Crystal	Case	Method	Remark	⁷³Ge isotropic HF parameter a [MHz]	⁷³Ge anisotropic hf coupling A_aniso (A∥ = A_iso + 2A_aniso) [MHz]
Ge	vacancy–F complex (V_Ge–F_i), at the measured lattice, charge -1, spin 1, about Cs symmetry, nucleus: Ge with 4 Ge at 2.45 to 2.53 Å, 4.39 Å from the atom with the most spin, mean of 2 alike	PBEsol on HSE06 geometries	the ground state is unsure; probably depends on the cell's size; not a gapped ground state in this method; the isotropic part lacks core polarization	-13.3	-1.01